First-principles data

Within PBEsol, Pr₃Sm₂Ge₃ (space group P6₃/mcm) is found to have a formation energy of -0.73 eV per atom.